r²SCAN run on orthorhombic MoRhPt₂ intermetallic in No. 25 finished: number of electrons in occupied 4d states per Mo atom = 5.1, occupied Mo 4d band center relative to the Fermi level = -3.10 eV, number of electrons in occupied 4d states per Rh atom = 8.2, occupied Rh 4d band center relative to the Fermi level = -2.98 eV, number of electrons in occupied 5d states per Pt atom = 8.9, occupied Pt 5d band center relative to the Fermi level = -3.83 eV
r²SCAN run on rhombohedral Rb₃Sc(OH)₆ in No. 167 finished: number of electrons in occupied 1s states per H atom = 0.3, mean energy of the filled hydrogen 1s states measured from the valence band edge = -4.47 eV
r²SCAN run on orthorhombic La₆AgAl₅ intermetallic in No. 65 finished: number of electrons in occupied 5d states per La atom = 2.3, occupied La 5d band center relative to the Fermi level = -1.78 eV, number of electrons in occupied 4f states per La atom = 0.1, occupied La 4f band center relative to the Fermi level = -0.97 eV, number of electrons in occupied 4d states per Ag atom = 9.7, occupied Ag 4d band center relative to the Fermi level = -4.81 eV
r²SCAN+rVV10 run on trigonal LiTl₂RuCl₆ (lithium thallium ruthenium chloride) in No. 164 finished: number of electrons in occupied 6s states per Tl atom = 2.0, mean energy of the filled thallium 6s states measured from the valence band edge = -4.16 eV, number of electrons in occupied 6p states per Tl atom = 0.7, number of electrons in occupied 4d states per Ru atom = 6.6, mean energy of the filled ruthenium 4d states measured from the valence band edge = -2.42 eV, number of electrons in occupied 3p states per Cl atom = 5.4
r²SCAN run on rhombohedral KLi₂Ga₂Ge₂ (potassium lithium gallium germanide) in No. 166 finished: number of electrons in occupied 4s states per Ge atom = 1.4, occupied Ge 4s band center relative to the Fermi level = -8.35 eV, number of electrons in occupied 4p states per Ge atom = 3.2, occupied Ge 4p band center relative to the Fermi level = -2.56 eV
r²SCAN+rVV10 run on C19H14N2 in P-1 finished: number of electrons in occupied 2p states per C atom = 2.8, mean energy of the filled carbon 2p states measured from the valence band edge = -4.65 eV, number of electrons in occupied 1s states per H atom = 0.7, mean energy of the filled hydrogen 1s states measured from the valence band edge = -5.44 eV, number of electrons in occupied 2p states per N atom = 3.6, mean energy of the filled nitrogen 2p states measured from the valence band edge = -3.13 eV
r²SCAN+rVV10 run on triclinic Hg₂Te₂Cl in No. 2 finished: number of electrons in occupied 5d states per Hg atom = 9.9, mean energy of the filled mercury 5d states measured from the valence band edge = -6.81 eV, number of electrons in occupied 5s states per Te atom = 1.9, mean energy of the filled tellurium 5s states measured from the valence band edge = -11.16 eV, number of electrons in occupied 5p states per Te atom = 4.4, mean energy of the filled tellurium 5p states measured from the valence band edge = -2.56 eV
r²SCAN run on orthorhombic ScZrRh intermetallic in No. 63 finished: number of electrons in occupied 3d states per Sc atom = 1.7, occupied Sc 3d band center relative to the Fermi level = -2.20 eV, number of electrons in occupied 4d states per Zr atom = 3.2, occupied Zr 4d band center relative to the Fermi level = -1.92 eV, number of electrons in occupied 4d states per Rh atom = 8.4, occupied Rh 4d band center relative to the Fermi level = -2.97 eV